DFT results

Calculations on GaAs (F-43m) with Bi on 3.12% of the As sites (6.9×10²⁰ cm⁻³) (periodic array of neutral dopants, at the undoped r2SCAN lattice) with DFT (r2SCAN) yield a mean linear strain ε_lin if the fixed-cell constraint were released of 0.370 % and a ratio of linear lattice strain to dopant concentration, ε/N of 5.39 Å^3.
With DFT (r2SCAN), we obtain for H-substituted R3m InGaZnO4 (O-site fraction 1.56%, dopant density 7.7×10²⁰ cm⁻³) (crystal with Ga and Zn in separate layers, periodic array of neutral dopants, site beside 1 Ga and 3 Zn, at the undoped r2SCAN lattice) (remark: not checked against measurements) a mean linear strain ε_lin if the fixed-cell constraint were released of 0.090 %, a (c − c₀)/c₀ expected on cell optimisation of 0.374 %, an eigenstrain perpendicular to the c axis of -0.051 %, a ratio of linear lattice strain to dopant concentration, ε/N of 1.18 Å^3 and a theoretical Eg(strained) − Eg(unstrained) for the dopant-induced lattice strain alone of -0.018 eV.
Calculations on SnO2 (P42/mnm) with Sb on 3.12% of the Sn sites (8.6×10²⁰ cm⁻³) (periodic array of neutral dopants, at the undoped r2SCAN lattice) with DFT (r2SCAN) (remark: not checked against measurements) yield a mean linear strain ε_lin if the fixed-cell constraint were released of 0.140 %, a (c − c₀)/c₀ expected on cell optimisation of 0.185 %, an eigenstrain perpendicular to the c axis of 0.117 %, a ratio of linear lattice strain to dopant concentration, ε/N of 1.62 Å^3 and a theoretical Eg(strained) − Eg(unstrained) for the dopant-induced lattice strain alone of -0.050 eV.
Calculations on Ti-substituted InGaZnO4 (R3m, 11.1% of the Zn sublattice, 1.4×10²¹ cm⁻³) (crystal with Ga and Zn in separate layers, periodic array of neutral dopants, at the undoped r2SCAN lattice) with DFT (r2SCAN) (remark: not checked against measurements) yield a mean linear strain ε_lin if the fixed-cell constraint were released of 0.308 %, a (c − c₀)/c₀ expected on cell optimisation of 0.266 %, an eigenstrain perpendicular to the c axis of 0.329 %, a ratio of linear lattice strain to dopant concentration, ε/N of 2.26 Å^3 and a theoretical Eg(strained) − Eg(unstrained) for the dopant-induced lattice strain alone of -0.035 eV.
Calculations on heavily doped InAs (F-43m) with 3.12% substitution of As by Si ([Si] = 5.6×10²⁰ cm⁻³) (periodic array of neutral dopants, at the undoped r2SCAN+rVV10 lattice) with DFT (r2SCAN) (remark: not checked against measurements) yield a mean linear strain ε_lin if the fixed-cell constraint were released of -0.030 %, a ratio of linear lattice strain to dopant concentration, ε/N of -0.55 Å^3 and a theoretical Eg(strained) − Eg(unstrained) for the dopant-induced lattice strain alone of 0.005 eV.
Calculations on β-Ga2O3 (C2/m) with S on 5.56% of the O sites (3.2×10²¹ cm⁻³) (periodic array of neutral dopants, site beside 3 Ga (1 of them tetrahedral), at the undoped r2SCAN lattice) with DFT (r2SCAN) (remark: not checked against measurements) yield a mean linear strain ε_lin if the fixed-cell constraint were released of 1.208 %, a lattice strain along a if the cell were freed of 0.371 %, a lattice strain along b if the cell were freed of 1.243 %, a lattice strain normal to a and b if the cell were freed of 2.009 %, a ratio of linear lattice strain to dopant concentration, ε/N of 3.81 Å^3 and a theoretical Eg(strained) − Eg(unstrained) for the dopant-induced lattice strain alone of -0.291 eV.
With DFT (r2SCAN), we obtain for Ge (Fd-3m) with B on 3.12% of the Ge sites (1.4×10²¹ cm⁻³) (periodic array of neutral dopants, at the undoped r2SCAN lattice) a mean linear strain ε_lin if the fixed-cell constraint were released of -0.983 % and a ratio of linear lattice strain to dopant concentration, ε/N of -7.19 Å^3.
Calculations on heavily doped SiGe (F-43m) with 0.926% substitution of Ge by Sn ([Sn] = 2.2×10²⁰ cm⁻³) (ordered alloy, periodic array of neutral dopants, at the undoped r2SCAN lattice) with DFT (r2SCAN) (remark: not checked against measurements) yield a mean linear strain ε_lin if the fixed-cell constraint were released of 0.076 %, a ratio of linear lattice strain to dopant concentration, ε/N of 3.49 Å^3 and a theoretical Eg(strained) − Eg(unstrained) for the dopant-induced lattice strain alone of 0.004 eV.
With DFT (r2SCAN), we obtain for Bi-doped 4H-SiC (P6₃mc, 1.0×10²¹ cm⁻³, 2.08% of Si sites substituted) (periodic array of neutral dopants, site beside 4 C (quasi-cubic), at the undoped r2SCAN lattice, site symmetry 3m) (remark: not checked against measurements; another form is close in energy, and other methods may prefer it) a mean linear strain ε_lin if the fixed-cell constraint were released of 0.497 %, a (c − c₀)/c₀ expected on cell optimisation of 0.516 %, an eigenstrain perpendicular to the c axis of 0.488 %, a ratio of linear lattice strain to dopant concentration, ε/N of 4.93 Å^3 and a theoretical Eg(strained) − Eg(unstrained) for the dopant-induced lattice strain alone of 0.000 eV.
With DFT (r2SCAN), we obtain for Si3Ge (P-4m2) with a substitutional Sb concentration of 7.5×10²⁰/cm³ (6.25% of Ge lattice sites) (ordered alloy, periodic array of neutral dopants, at the undoped r2SCAN lattice) (remark: not checked against measurements; rough, as the carriers share unlike valleys) a mean linear strain ε_lin if the fixed-cell constraint were released of 0.192 %, a (c − c₀)/c₀ expected on cell optimisation of 0.289 %, an eigenstrain perpendicular to the c axis of 0.144 %, a ratio of linear lattice strain to dopant concentration, ε/N of 2.55 Å^3 and a theoretical Eg(strained) − Eg(unstrained) for the dopant-induced lattice strain alone of 0.006 eV.
With DFT (r2SCAN), we obtain for ZnO (space group P63mc) doped with 2.6×10²¹ cm⁻³ Nb (6.25% of the Zn sublattice) (periodic array of neutral dopants, at the undoped r2SCAN lattice) (remark: not checked against measurements) a mean linear strain ε_lin if the fixed-cell constraint were released of 0.755 %, a (c − c₀)/c₀ expected on cell optimisation of -0.636 %, an eigenstrain perpendicular to the c axis of 1.450 %, a ratio of linear lattice strain to dopant concentration, ε/N of 2.85 Å^3 and a theoretical Eg(strained) − Eg(unstrained) for the dopant-induced lattice strain alone of -0.008 eV.
Calculations on 2H-MoSe2 (space group P63/mmc) with P replacing 1.56% of the Se atoms (5.0×10²⁰ cm⁻³) (bulk layered crystal, periodic array of neutral dopants, at the undoped r2SCAN+rVV10 lattice) with r2SCAN+rVV10 (remark: not checked against measurements; rough, as the carriers share unlike valleys) yield a mean linear strain ε_lin if the fixed-cell constraint were released of -0.152 %, a (c − c₀)/c₀ expected on cell optimisation of -0.617 %, an eigenstrain perpendicular to the c axis of 0.081 %, a ratio of linear lattice strain to dopant concentration, ε/N of -3.00 Å^3 and a theoretical Eg(strained) − Eg(unstrained) for the dopant-induced lattice strain alone of -0.032 eV.
With DFT (r2SCAN), we obtain for ZnO (space group P63mc) doped with 2.6×10²¹ cm⁻³ Mo (6.25% of the Zn sublattice) (periodic array of neutral dopants, at the undoped r2SCAN lattice) (remark: not checked against measurements) a mean linear strain ε_lin if the fixed-cell constraint were released of 0.725 %, a (c − c₀)/c₀ expected on cell optimisation of -0.684 %, an eigenstrain perpendicular to the c axis of 1.430 %, a ratio of linear lattice strain to dopant concentration, ε/N of 2.74 Å^3 and a theoretical Eg(strained) − Eg(unstrained) for the dopant-induced lattice strain alone of -0.006 eV.
With DFT (r2SCAN), we obtain for silicon (space group Fd-3m) substitutionally doped with indium to 2.3×10²⁰ atoms/cm³ (0.463 atomic percent) (periodic array of neutral dopants, at the undoped r2SCAN lattice) a mean linear strain ε_lin if the fixed-cell constraint were released of 0.088 % and a ratio of linear lattice strain to dopant concentration, ε/N of 3.85 Å^3.
With DFT (r2SCAN), we obtain for B-doped 3C-SiC (F-43m, 7.6×10²⁰ cm⁻³, 1.56% of C sites substituted) (periodic array of neutral dopants, at the undoped r2SCAN lattice) (remark: not checked against measurements) a mean linear strain ε_lin if the fixed-cell constraint were released of 0.123 %, a ratio of linear lattice strain to dopant concentration, ε/N of 1.63 Å^3 and a theoretical Eg(strained) − Eg(unstrained) for the dopant-induced lattice strain alone of 0.002 eV.
With DFT (r2SCAN), we obtain for GaAs (F-43m) with 6.25% of the As atoms replaced by Te (1.4×10²¹ cm⁻³) (periodic array of neutral dopants, at the undoped r2SCAN lattice) (remark: rough, as the carriers share unlike valleys) a mean linear strain ε_lin if the fixed-cell constraint were released of 0.873 % and a ratio of linear lattice strain to dopant concentration, ε/N of 6.36 Å^3.
With DFT (r2SCAN), we obtain for InAs (F-43m) with Sc on 6.25% of the In sites (1.1×10²¹ cm⁻³) (periodic array of neutral dopants, at the undoped r2SCAN+rVV10 lattice) (remark: not checked against measurements) a mean linear strain ε_lin if the fixed-cell constraint were released of 0.008 %, a ratio of linear lattice strain to dopant concentration, ε/N of 0.07 Å^3 and a theoretical Eg(strained) − Eg(unstrained) for the dopant-induced lattice strain alone of -0.001 eV.
With DFT (r2SCAN), we obtain for heavily hafnium-doped SnO2 (P42/mnm) with 2.08% tin-site substitution (5.7×10²⁰ cm⁻³) (periodic array of neutral dopants, at the undoped r2SCAN lattice) (remark: not checked against measurements) a mean linear strain ε_lin if the fixed-cell constraint were released of 0.020 %, a (c − c₀)/c₀ expected on cell optimisation of 0.006 %, an eigenstrain perpendicular to the c axis of 0.027 %, a ratio of linear lattice strain to dopant concentration, ε/N of 0.35 Å^3 and a theoretical Eg(strained) − Eg(unstrained) for the dopant-induced lattice strain alone of -0.006 eV.
With DFT (r2SCAN), we obtain for SnO2 (P42/mnm) doped on the Sn site at an atomic ratio Hf/(Hf+Sn) of 4.17% (1.1×10²¹ cm⁻³) (periodic array of neutral dopants, at the undoped r2SCAN lattice) (remark: not checked against measurements) a mean linear strain ε_lin if the fixed-cell constraint were released of 0.040 %, a (c − c₀)/c₀ expected on cell optimisation of 0.012 %, an eigenstrain perpendicular to the c axis of 0.054 %, a ratio of linear lattice strain to dopant concentration, ε/N of 0.35 Å^3 and a theoretical Eg(strained) − Eg(unstrained) for the dopant-induced lattice strain alone of -0.013 eV.
With DFT (r2SCAN), we obtain for heavily doped InAs (F-43m) with 3.12% substitution of In by Be ([Be] = 5.6×10²⁰ cm⁻³) (periodic array of neutral dopants, at the undoped r2SCAN+rVV10 lattice) (remark: not checked against measurements) a mean linear strain ε_lin if the fixed-cell constraint were released of -0.496 %, a ratio of linear lattice strain to dopant concentration, ε/N of -8.93 Å^3 and a theoretical Eg(strained) − Eg(unstrained) for the dopant-induced lattice strain alone of 0.082 eV.
With DFT (r2SCAN), we obtain for germanium (space group Fd-3m) substitutionally doped with antimony to 3.4×10²⁰ atoms/cm³ (0.781 atomic percent) (periodic array of neutral dopants, at the undoped r2SCAN lattice) (remark: rough, as the carriers share unlike valleys) a mean linear strain ε_lin if the fixed-cell constraint were released of 0.222 % and a ratio of linear lattice strain to dopant concentration, ε/N of 6.49 Å^3.
Calculations on GaN (space group P63mc) doped with 2.7×10²¹ cm⁻³ Se (6.25% of the N sublattice) (periodic array of neutral dopants, at the undoped r2SCAN lattice) with DFT (r2SCAN) (remark: not checked against measurements) yield a mean linear strain ε_lin if the fixed-cell constraint were released of 1.758 %, a (c − c₀)/c₀ expected on cell optimisation of 2.146 %, an eigenstrain perpendicular to the c axis of 1.563 %, a ratio of linear lattice strain to dopant concentration, ε/N of 6.40 Å^3 and a theoretical Eg(strained) − Eg(unstrained) for the dopant-induced lattice strain alone of -0.373 eV.
Calculations on the 3C polytype of SiC (F-43m) with antimony substituting for 3.7% of the carbon at a dopant density of 1.8×10²¹ cm⁻³ (periodic array of neutral dopants, at the undoped r2SCAN lattice) with DFT (r2SCAN) (remark: not checked against measurements) yield a mean linear strain ε_lin if the fixed-cell constraint were released of 1.386 %, a ratio of linear lattice strain to dopant concentration, ε/N of 7.73 Å^3 and a theoretical Eg(strained) − Eg(unstrained) for the dopant-induced lattice strain alone of 0.027 eV.
With DFT (r2SCAN), we obtain for SiGe (F-43m) with Sn on 3.7% of the Ge sites (8.7×10²⁰ cm⁻³) (ordered alloy, periodic array of neutral dopants, at the undoped r2SCAN lattice) (remark: not checked against measurements) a mean linear strain ε_lin if the fixed-cell constraint were released of 0.312 %, a ratio of linear lattice strain to dopant concentration, ε/N of 3.60 Å^3 and a theoretical Eg(strained) − Eg(unstrained) for the dopant-induced lattice strain alone of 0.014 eV.